Relaxed structures from a DFT study of these cases, among others:
- the reaction HF(g) → HF(surface, split or whole) on fluorinated anatase TiO2(001), with 4.7 terminal F per nm², after adsorbing 0.8 HF per nm²
- the removal of one surface atom as TiF4(g) on fluorinated anatase TiO2(001), with 4.7 terminal F per nm², after adsorbing 0.8 HF per nm²
- the reaction HF(g) → HF(surface, split or whole) on fluorinated anatase TiO2(001), with 4.7 terminal F per nm², after adsorbing 1.6 HF per nm²
- the removal of one surface atom as TiF4(g) on fluorinated anatase TiO2(001), with 4.7 terminal F per nm², after adsorbing 1.6 HF per nm²
- the removal of one surface atom as H2O(g) on fluorinated anatase TiO2(001), with 4.7 terminal F per nm², after adsorbing 1.6 HF per nm²
- the reaction HF(g) → HF(surface, split or whole) on fluorinated anatase TiO2(001), with 4.7 terminal F per nm², after adsorbing 3.1 HF per nm²
- the removal of one surface atom as TiF4(g) on fluorinated anatase TiO2(001), with 4.7 terminal F per nm², after adsorbing 3.1 HF per nm²
- the removal of one surface atom as H2O(g) on fluorinated anatase TiO2(001), with 4.7 terminal F per nm², after adsorbing 3.1 HF per nm²

They can include metastable forms and reference structures, such as a clean host or a free molecule. Learned potentials proposed many of the starting structures, and made any amorphous part.

The starting surface (F12O66Ti36), relaxed in r2SCAN+rVV10 with the first 57 atoms held:
114
Lattice="11.3252 0 0 0 11.3252 0 0 0 30" pbc="T T F"
F 3.768 4.335 2.008
F 7.544 4.325 2
F 11.319 4.337 2.009
F 3.769 6.906 2.009
F 7.546 6.896 2.016
F 11.319 6.907 2.008
O 3.77 1.609 2.82
O 7.545 1.607 2.821
O 11.318 1.609 2.819
O 3.769 9.633 2.819
O 7.543 9.63 2.817
O 11.321 9.633 2.818
Ti 3.769 3.296 3.407
Ti 7.544 3.295 3.405
Ti 11.319 3.296 3.407
Ti 3.769 7.946 3.407
Ti 7.545 7.944 3.408
Ti 11.32 7.946 3.406
Ti 3.769 11.283 3.59
Ti 7.544 11.28 3.59
Ti 11.319 11.283 3.589
O 1.882 3.5 3.858
O 5.658 3.503 3.857
O 9.432 3.503 3.857
O 1.882 7.74 3.858
O 5.657 7.74 3.858
O 9.433 7.743 3.859
O 1.882 11.284 3.949
O 5.657 11.283 3.949
O 9.432 11.28 3.949
O 3.77 3.715 5.383
O 7.545 3.715 5.383
O 11.32 3.714 5.383
O 3.77 7.529 5.384
O 7.545 7.529 5.384
O 11.32 7.528 5.384
O 3.769 11.283 5.504
O 7.545 11.282 5.504
O 11.319 11.285 5.504
Ti 1.884 3.74 5.813
Ti 5.659 3.74 5.813
Ti 9.433 3.74 5.813
Ti 1.882 7.504 5.814
Ti 5.657 7.505 5.814
Ti 9.433 7.505 5.813
Ti 1.882 11.285 5.899
Ti 5.657 11.286 5.899
Ti 9.432 11.286 5.899
O 1.883 5.622 6.229
O 5.657 5.622 6.229
O 9.433 5.622 6.229
O 1.882 1.847 6.27
O 5.657 1.847 6.27
O 9.431 1.847 6.27
O 1.881 9.396 6.271
O 5.657 9.396 6.271
O 9.433 9.396 6.272
O 1.883 3.743 7.803
O 5.659 3.743 7.803
O 9.433 3.742 7.803
O 1.883 7.501 7.848
O 5.659 7.501 7.848
O 9.433 7.501 7.848
O 1.883 11.287 7.857
O 5.658 11.287 7.857
O 9.433 11.287 7.857
Ti 1.883 1.867 8.197
Ti 5.658 1.866 8.197
Ti 9.433 1.866 8.197
Ti 1.885 5.626 8.265
Ti 5.661 5.626 8.266
Ti 9.435 5.626 8.265
Ti 1.883 9.374 8.284
Ti 5.658 9.373 8.284
Ti 9.433 9.373 8.284
O 3.77 1.865 8.591
O 7.545 1.865 8.592
O 11.32 1.866 8.591
O 3.771 5.599 8.694
O 7.545 5.599 8.694
O 11.32 5.599 8.694
O 3.77 9.402 8.714
O 7.546 9.402 8.714
O 11.32 9.402 8.715
O 1.883 1.872 10.148
O 5.658 1.871 10.149
O 9.433 1.872 10.149
O 1.883 5.395 10.216
O 5.658 5.395 10.217
O 9.433 5.394 10.217
O 1.883 9.609 10.243
O 5.658 9.609 10.243
O 9.433 9.609 10.243
Ti 3.77 1.861 10.505
Ti 7.545 1.861 10.505
Ti 11.32 1.861 10.505
Ti 3.77 5.194 10.671
Ti 7.545 5.194 10.671
Ti 11.32 5.194 10.67
Ti 3.77 9.834 10.692
Ti 7.545 9.833 10.692
Ti 11.32 9.834 10.693
O 3.771 0.202 11.258
O 7.546 0.202 11.259
O 11.32 0.203 11.258
O 3.771 3.514 11.277
O 7.545 3.514 11.277
O 11.321 3.514 11.277
F 11.32 6.261 12.048
F 3.77 6.258 12.051
F 7.546 6.258 12.051
F 3.771 8.827 12.114
F 7.545 8.827 12.114
F 11.32 8.829 12.116

The surface at one coverage (F13HO66Ti36), relaxed in r2SCAN+rVV10 with the first 57 atoms held:
116
Lattice="11.3252 0 0 0 11.3252 0 0 0 30" pbc="T T F"
F 3.768 4.335 2.008
F 7.544 4.325 2
F 11.319 4.337 2.009
F 3.769 6.906 2.009
F 7.546 6.896 2.016
F 11.319 6.907 2.008
O 3.77 1.609 2.82
O 7.545 1.607 2.821
O 11.318 1.609 2.819
O 3.769 9.633 2.819
O 7.543 9.63 2.817
O 11.321 9.633 2.818
Ti 3.769 3.296 3.407
Ti 7.544 3.295 3.405
Ti 11.319 3.296 3.407
Ti 3.769 7.946 3.407
Ti 7.545 7.944 3.408
Ti 11.32 7.946 3.406
Ti 3.769 11.283 3.59
Ti 7.544 11.28 3.59
Ti 11.319 11.283 3.589
O 1.882 3.5 3.858
O 5.658 3.503 3.857
O 9.432 3.503 3.857
O 1.882 7.74 3.858
O 5.657 7.74 3.858
O 9.433 7.743 3.859
O 1.882 11.284 3.949
O 5.657 11.283 3.949
O 9.432 11.28 3.949
O 3.77 3.715 5.383
O 7.545 3.715 5.383
O 11.32 3.714 5.383
O 3.77 7.529 5.384
O 7.545 7.529 5.384
O 11.32 7.528 5.384
O 3.769 11.283 5.504
O 7.545 11.282 5.504
O 11.319 11.285 5.504
Ti 1.884 3.74 5.813
Ti 5.659 3.74 5.813
Ti 9.433 3.74 5.813
Ti 1.882 7.504 5.814
Ti 5.657 7.505 5.814
Ti 9.433 7.505 5.813
Ti 1.882 11.285 5.899
Ti 5.657 11.286 5.899
Ti 9.432 11.286 5.899
O 1.883 5.622 6.229
O 5.657 5.622 6.229
O 9.433 5.622 6.229
O 1.882 1.847 6.27
O 5.657 1.847 6.27
O 9.431 1.847 6.27
O 1.881 9.396 6.271
O 5.657 9.396 6.271
O 9.433 9.396 6.272
O 1.942 3.749 7.826
O 5.598 3.749 7.825
O 9.433 3.739 7.802
O 1.81 7.511 7.819
O 5.73 7.511 7.819
O 9.433 7.498 7.847
O 1.832 11.273 7.856
O 5.708 11.273 7.856
O 9.432 11.291 7.862
Ti 1.961 1.867 8.23
Ti 5.579 1.867 8.23
Ti 9.432 1.865 8.217
Ti 1.895 5.633 8.246
Ti 5.644 5.633 8.246
Ti 1.793 9.379 8.245
Ti 5.747 9.379 8.245
Ti 9.432 5.611 8.26
Ti 9.433 9.368 8.264
O 3.77 1.726 8.573
O 0.008 1.893 8.607
O 7.532 1.892 8.608
O 3.77 5.768 8.615
O 3.77 9.423 8.616
O 7.542 5.563 8.683
O 11.323 5.563 8.683
O 7.573 9.445 8.69
O 11.292 9.445 8.691
O 1.911 1.788 10.188
O 5.629 1.788 10.188
O 9.432 1.862 10.172
O 9.432 5.414 10.216
O 1.896 5.591 10.229
O 5.644 5.591 10.229
O 1.851 9.352 10.23
O 5.689 9.352 10.229
O 9.432 9.465 10.265
F 3.77 3.71 10.352
Ti 3.77 9.457 10.445
Ti 0.02 1.845 10.482
Ti 7.52 1.845 10.482
Ti 3.77 1.634 10.749
Ti 7.541 5.221 10.651
Ti 11.324 5.221 10.651
Ti 3.77 5.57 10.65
Ti 7.561 9.759 10.713
Ti 11.304 9.759 10.714
F 3.77 7.546 11
O 3.77 11.142 11.024
O 7.543 0.135 11.185
O 11.322 0.134 11.185
O 0.055 3.534 11.211
O 7.485 3.534 11.212
F 7.58 6.275 12.047
F 11.284 6.275 12.047
F 0.002 8.869 12.218
F 7.538 8.869 12.218
O 3.77 2.192 12.439
F 3.77 5.241 12.401
H 3.77 3.11 12.745

The surface at one coverage (F14H2O66Ti36), relaxed in r2SCAN+rVV10 with the first 57 atoms held:
118
Lattice="11.3252 0 0 0 11.3252 0 0 0 30" pbc="T T F"
F 3.768 4.335 2.008
F 7.544 4.325 2
F 11.319 4.337 2.009
F 3.769 6.906 2.009
F 7.546 6.896 2.016
F 11.319 6.907 2.008
O 3.77 1.609 2.82
O 7.545 1.607 2.821
O 11.318 1.609 2.819
O 3.769 9.633 2.819
O 7.543 9.63 2.817
O 11.321 9.633 2.818
Ti 3.769 3.296 3.407
Ti 7.544 3.295 3.405
Ti 11.319 3.296 3.407
Ti 3.769 7.946 3.407
Ti 7.545 7.944 3.408
Ti 11.32 7.946 3.406
Ti 3.769 11.283 3.59
Ti 7.544 11.28 3.59
Ti 11.319 11.283 3.589
O 1.882 3.5 3.858
O 5.658 3.503 3.857
O 9.432 3.503 3.857
O 1.882 7.74 3.858
O 5.657 7.74 3.858
O 9.433 7.743 3.859
O 1.882 11.284 3.949
O 5.657 11.283 3.949
O 9.432 11.28 3.949
O 3.77 3.715 5.383
O 7.545 3.715 5.383
O 11.32 3.714 5.383
O 3.77 7.529 5.384
O 7.545 7.529 5.384
O 11.32 7.528 5.384
O 3.769 11.283 5.504
O 7.545 11.282 5.504
O 11.319 11.285 5.504
Ti 1.884 3.74 5.813
Ti 5.659 3.74 5.813
Ti 9.433 3.74 5.813
Ti 1.882 7.504 5.814
Ti 5.657 7.505 5.814
Ti 9.433 7.505 5.813
Ti 1.882 11.285 5.899
Ti 5.657 11.286 5.899
Ti 9.432 11.286 5.899
O 1.883 5.622 6.229
O 5.657 5.622 6.229
O 9.433 5.622 6.229
O 1.882 1.847 6.27
O 5.657 1.847 6.27
O 9.431 1.847 6.27
O 1.881 9.396 6.271
O 5.657 9.396 6.271
O 9.433 9.396 6.272
O 1.881 3.739 7.81
O 5.63 3.744 7.804
O 9.461 3.745 7.803
O 1.882 7.497 7.843
O 5.628 7.493 7.831
O 9.462 7.492 7.832
O 1.88 11.294 7.859
O 5.649 11.289 7.866
O 9.441 11.289 7.866
Ti 1.881 1.863 8.22
Ti 5.731 1.862 8.228
Ti 9.359 1.862 8.229
Ti 1.883 5.628 8.245
Ti 5.591 5.619 8.217
Ti 9.5 5.618 8.216
Ti 1.881 9.383 8.277
Ti 5.666 9.378 8.273
Ti 9.424 9.378 8.274
O 3.784 1.856 8.62
O 7.545 1.883 8.593
O 11.304 1.858 8.622
O 7.546 5.564 8.576
O 7.545 9.42 8.621
O 0.014 5.572 8.681
O 3.75 5.569 8.676
O 0.003 9.428 8.694
O 3.76 9.43 8.692
O 1.882 1.868 10.176
O 5.699 1.913 10.208
O 9.389 1.919 10.211
O 1.885 5.493 10.241
O 5.647 5.544 10.198
O 9.443 5.53 10.203
O 5.644 9.43 10.237
O 9.445 9.44 10.24
O 1.881 9.567 10.244
Ti 7.549 5.626 10.43
F 7.572 7.49 10.368
Ti 3.792 1.853 10.492
Ti 11.296 1.858 10.496
Ti 0.01 5.23 10.681
Ti 3.759 5.229 10.679
Ti 7.543 9.528 10.671
Ti 3.771 9.792 10.669
Ti 11.317 9.797 10.673
Ti 7.543 1.747 10.771
F 7.535 3.825 10.901
O 7.544 11.29 10.869
O 3.811 0.168 11.206
O 11.28 0.174 11.208
O 3.778 3.551 11.229
O 11.32 3.553 11.237
F 3.828 6.199 12.137
F 11.286 6.221 12.122
F 0.019 8.811 12.119
F 3.746 8.794 12.108
F 7.512 8.925 12.389
F 7.535 1.975 12.528
O 7.505 6.172 12.475
H 7.462 7.134 12.662
H 7.233 5.668 13.247

The surface at one coverage (F16H4O66Ti36), relaxed in r2SCAN+rVV10 with the first 57 atoms held:
122
Lattice="11.3252 0 0 0 11.3252 0 0 0 30" pbc="T T F"
F 3.768 4.335 2.008
F 7.544 4.325 2
F 11.319 4.337 2.009
F 3.769 6.906 2.009
F 7.546 6.896 2.016
F 11.319 6.907 2.008
O 3.77 1.609 2.82
O 7.545 1.607 2.821
O 11.318 1.609 2.819
O 3.769 9.633 2.819
O 7.543 9.63 2.817
O 11.321 9.633 2.818
Ti 3.769 3.296 3.407
Ti 7.544 3.295 3.405
Ti 11.319 3.296 3.407
Ti 3.769 7.946 3.407
Ti 7.545 7.944 3.408
Ti 11.32 7.946 3.406
Ti 3.769 11.283 3.59
Ti 7.544 11.28 3.59
Ti 11.319 11.283 3.589
O 1.882 3.5 3.858
O 5.658 3.503 3.857
O 9.432 3.503 3.857
O 1.882 7.74 3.858
O 5.657 7.74 3.858
O 9.433 7.743 3.859
O 1.882 11.284 3.949
O 5.657 11.283 3.949
O 9.432 11.28 3.949
O 3.77 3.715 5.383
O 7.545 3.715 5.383
O 11.32 3.714 5.383
O 3.77 7.529 5.384
O 7.545 7.529 5.384
O 11.32 7.528 5.384
O 3.769 11.283 5.504
O 7.545 11.282 5.504
O 11.319 11.285 5.504
Ti 1.884 3.74 5.813
Ti 5.659 3.74 5.813
Ti 9.433 3.74 5.813
Ti 1.882 7.504 5.814
Ti 5.657 7.505 5.814
Ti 9.433 7.505 5.813
Ti 1.882 11.285 5.899
Ti 5.657 11.286 5.899
Ti 9.432 11.286 5.899
O 1.883 5.622 6.229
O 5.657 5.622 6.229
O 9.433 5.622 6.229
O 1.882 1.847 6.27
O 5.657 1.847 6.27
O 9.431 1.847 6.27
O 1.881 9.396 6.271
O 5.657 9.396 6.271
O 9.433 9.396 6.272
O 1.875 3.736 7.802
O 5.668 3.742 7.8
O 9.446 3.743 7.813
O 1.864 7.488 7.84
O 5.62 7.493 7.821
O 9.495 7.497 7.828
O 1.867 11.3 7.866
O 5.658 11.29 7.864
O 9.45 11.293 7.861
Ti 1.92 1.861 8.229
Ti 5.696 1.861 8.226
Ti 9.368 1.861 8.233
Ti 1.831 5.616 8.215
Ti 5.725 5.621 8.2
Ti 9.447 5.63 8.225
Ti 1.882 9.38 8.275
Ti 5.671 9.377 8.267
Ti 9.415 9.382 8.275
O 3.779 1.838 8.648
O 7.542 1.837 8.602
O 0.002 1.86 8.642
O 3.757 5.538 8.611
O 7.573 5.635 8.576
O 7.549 9.392 8.612
O 3.756 9.451 8.636
O 0.003 5.549 8.697
O 11.322 9.446 8.696
O 9.404 1.869 10.222
O 1.925 1.965 10.234
O 5.658 1.973 10.18
O 5.669 5.59 10.152
O 9.437 5.597 10.247
O 5.648 9.365 10.229
O 9.437 9.477 10.25
O 1.89 5.494 10.252
O 1.869 9.47 10.251
F 3.63 7.485 10.399
Ti 11.307 1.866 10.498
Ti 3.754 5.622 10.464
F 7.599 7.503 10.534
Ti 3.793 1.768 10.584
F 7.613 3.77 10.592
Ti 7.56 5.64 10.613
Ti 3.765 9.551 10.648
Ti 7.522 1.752 10.682
Ti 11.306 5.245 10.69
Ti 7.543 9.531 10.708
Ti 11.314 9.794 10.668
O 7.488 11.321 10.829
O 3.756 0.02 10.929
F 3.809 3.785 11.016
O 0.028 0.176 11.197
O 11.282 3.57 11.238
F 0.043 6.231 12.137
F 11.323 8.824 12.129
F 7.148 2.103 12.436
F 7.149 5.67 12.367
F 3.875 8.974 12.373
F 7.477 9.176 12.441
O 4.304 6.152 12.466
H 4.192 7.113 12.616
O 4.439 1.878 12.653
H 5.379 2.158 12.706
H 5.234 5.947 12.677
H 4.426 0.992 13.036

The surface at one coverage (F18H6O66Ti36), relaxed in r2SCAN+rVV10 with the first 57 atoms held:
126
Lattice="11.3252 0 0 0 11.3252 0 0 0 30" pbc="T T F"
F 3.768 4.335 2.008
F 7.544 4.325 2
F 11.319 4.337 2.009
F 3.769 6.906 2.009
F 7.546 6.896 2.016
F 11.319 6.907 2.008
O 3.77 1.609 2.82
O 7.545 1.607 2.821
O 11.318 1.609 2.819
O 3.769 9.633 2.819
O 7.543 9.63 2.817
O 11.321 9.633 2.818
Ti 3.769 3.296 3.407
Ti 7.544 3.295 3.405
Ti 11.319 3.296 3.407
Ti 3.769 7.946 3.407
Ti 7.545 7.944 3.408
Ti 11.32 7.946 3.406
Ti 3.769 11.283 3.59
Ti 7.544 11.28 3.59
Ti 11.319 11.283 3.589
O 1.882 3.5 3.858
O 5.658 3.503 3.857
O 9.432 3.503 3.857
O 1.882 7.74 3.858
O 5.657 7.74 3.858
O 9.433 7.743 3.859
O 1.882 11.284 3.949
O 5.657 11.283 3.949
O 9.432 11.28 3.949
O 3.77 3.715 5.383
O 7.545 3.715 5.383
O 11.32 3.714 5.383
O 3.77 7.529 5.384
O 7.545 7.529 5.384
O 11.32 7.528 5.384
O 3.769 11.283 5.504
O 7.545 11.282 5.504
O 11.319 11.285 5.504
Ti 1.884 3.74 5.813
Ti 5.659 3.74 5.813
Ti 9.433 3.74 5.813
Ti 1.882 7.504 5.814
Ti 5.657 7.505 5.814
Ti 9.433 7.505 5.813
Ti 1.882 11.285 5.899
Ti 5.657 11.286 5.899
Ti 9.432 11.286 5.899
O 1.883 5.622 6.229
O 5.657 5.622 6.229
O 9.433 5.622 6.229
O 1.882 1.847 6.27
O 5.657 1.847 6.27
O 9.431 1.847 6.27
O 1.881 9.396 6.271
O 5.657 9.396 6.271
O 9.433 9.396 6.272
O 1.909 3.743 7.813
O 9.415 3.743 7.807
O 5.647 3.75 7.814
O 1.806 7.5 7.827
O 5.665 7.5 7.811
O 9.487 7.492 7.829
O 1.885 11.289 7.86
O 5.67 11.279 7.867
O 9.429 11.288 7.865
Ti 1.967 1.861 8.228
Ti 5.664 1.865 8.238
Ti 9.374 1.861 8.224
Ti 1.852 5.629 8.217
Ti 5.659 5.631 8.203
Ti 9.433 5.624 8.216
Ti 1.877 9.383 8.268
Ti 5.686 9.379 8.27
Ti 9.41 9.378 8.272
O 3.794 1.81 8.615
O 7.539 1.838 8.601
O 0.008 1.859 8.612
O 7.553 5.626 8.618
O 3.75 5.673 8.576
O 7.553 9.372 8.632
O 11.3 5.513 8.675
O 3.765 9.397 8.655
O 11.313 9.473 8.687
O 1.921 1.869 10.213
O 5.671 1.914 10.222
O 9.42 1.895 10.197
O 1.862 5.601 10.21
O 5.638 5.64 10.19
O 1.864 9.435 10.231
O 9.434 5.58 10.266
O 5.656 9.331 10.261
O 9.452 9.395 10.263
Ti 0.01 1.847 10.458
F 3.776 3.763 10.496
Ti 3.774 5.627 10.518
Ti 7.553 1.709 10.621
F 7.531 3.744 10.615
Ti 11.324 5.242 10.638
Ti 7.571 5.62 10.588
F 7.598 7.478 10.635
Ti 3.775 9.541 10.635
Ti 11.313 9.771 10.649
Ti 3.801 1.738 10.655
F 3.713 7.496 10.68
Ti 7.552 9.496 10.733
O 7.537 11.288 10.777
O 3.823 11.306 10.882
O 11.311 0.145 11.16
O 0.012 3.574 11.173
F 0.097 8.797 12.146
F 0.076 6.221 12.151
F 3.947 2.22 12.438
F 3.693 5.543 12.395
F 7.193 5.545 12.391
F 7.514 2.015 12.476
F 3.502 9.22 12.473
F 7.533 9.23 12.479
H 1.272 7.286 12.878
H 5.006 3.245 13.016
H 6.16 4.455 13.016
H 2.716 6.576 13.032
H 2.657 8.202 12.973
H 6.594 2.902 13.078
O 2.158 7.362 13.307
O 5.877 3.575 13.385

The surface at one coverage (F20H8O66Ti36), relaxed in r2SCAN+rVV10 with the first 57 atoms held:
130
Lattice="11.3252 0 0 0 11.3252 0 0 0 30" pbc="T T F"
F 3.768 4.335 2.008
F 7.544 4.325 2
F 11.319 4.337 2.009
F 3.769 6.906 2.009
F 7.546 6.896 2.016
F 11.319 6.907 2.008
O 3.77 1.609 2.82
O 7.545 1.607 2.821
O 11.318 1.609 2.819
O 3.769 9.633 2.819
O 7.543 9.63 2.817
O 11.321 9.633 2.818
Ti 3.769 3.296 3.407
Ti 7.544 3.295 3.405
Ti 11.319 3.296 3.407
Ti 3.769 7.946 3.407
Ti 7.545 7.944 3.408
Ti 11.32 7.946 3.406
Ti 3.769 11.283 3.59
Ti 7.544 11.28 3.59
Ti 11.319 11.283 3.589
O 1.882 3.5 3.858
O 5.658 3.503 3.857
O 9.432 3.503 3.857
O 1.882 7.74 3.858
O 5.657 7.74 3.858
O 9.433 7.743 3.859
O 1.882 11.284 3.949
O 5.657 11.283 3.949
O 9.432 11.28 3.949
O 3.77 3.715 5.383
O 7.545 3.715 5.383
O 11.32 3.714 5.383
O 3.77 7.529 5.384
O 7.545 7.529 5.384
O 11.32 7.528 5.384
O 3.769 11.283 5.504
O 7.545 11.282 5.504
O 11.319 11.285 5.504
Ti 1.884 3.74 5.813
Ti 5.659 3.74 5.813
Ti 9.433 3.74 5.813
Ti 1.882 7.504 5.814
Ti 5.657 7.505 5.814
Ti 9.433 7.505 5.813
Ti 1.882 11.285 5.899
Ti 5.657 11.286 5.899
Ti 9.432 11.286 5.899
O 1.883 5.622 6.229
O 5.657 5.622 6.229
O 9.433 5.622 6.229
O 1.882 1.847 6.27
O 5.657 1.847 6.27
O 9.431 1.847 6.27
O 1.881 9.396 6.271
O 5.657 9.396 6.271
O 9.433 9.396 6.272
O 1.888 3.738 7.815
O 5.645 3.75 7.815
O 9.428 3.74 7.813
O 1.877 7.507 7.818
O 5.66 7.506 7.802
O 9.426 7.5 7.819
O 1.891 11.28 7.858
O 5.669 11.276 7.865
O 9.415 11.279 7.859
Ti 1.912 1.863 8.24
Ti 5.646 1.883 8.239
Ti 9.415 1.863 8.237
Ti 1.868 5.623 8.212
Ti 5.622 5.633 8.212
Ti 9.449 5.62 8.215
Ti 5.657 9.388 8.206
Ti 9.427 9.378 8.248
Ti 1.893 9.381 8.254
O 0 1.822 8.632
O 3.772 1.796 8.611
O 7.539 1.836 8.594
O 7.543 5.623 8.629
O 11.311 5.605 8.608
O 3.755 5.651 8.576
O 11.324 9.411 8.64
O 3.806 9.405 8.702
O 7.514 9.374 8.688
O 9.409 1.845 10.21
O 5.663 1.961 10.211
O 1.87 5.604 10.234
O 9.431 5.598 10.247
O 5.641 5.759 10.189
O 9.452 9.42 10.243
O 1.902 1.861 10.253
O 1.865 9.42 10.269
F 3.775 3.753 10.412
O 5.662 9.04 10.427
H 5.649 8.072 10.52
Ti 0.01 1.729 10.561
Ti 3.793 1.736 10.636
Ti 7.539 1.704 10.577
F 7.531 3.736 10.609
Ti 3.756 5.611 10.608
Ti 7.566 5.612 10.572
F 0 7.5 10.61
F 0.001 3.72 10.674
Ti 0.006 5.631 10.651
F 3.657 7.484 10.691
Ti -0.001 9.533 10.697
Ti 7.668 9.515 10.749
O 7.364 11.264 10.726
F 7.653 7.486 10.771
Ti 3.656 9.533 10.776
O 3.925 11.292 10.838
O 0.003 11.316 10.886
F 3.935 2.233 12.411
F 3.956 5.407 12.37
F 7.189 5.496 12.384
F 11.274 5.566 12.423
F 7.568 1.97 12.455
F 3.63 9.239 12.52
F 11.202 9.226 12.474
F 7.835 9.395 12.528
O 11.052 1.986 12.573
H 10.855 2.846 12.96
H 5.019 3.232 13.021
H 6.179 4.427 13.021
H 10.542 1.231 13.058
H 6.603 2.87 13.073
O 5.899 3.539 13.385
H 10.333 10.537 13.415
H 8.944 11.197 13.447
O 9.871 0.033 13.661
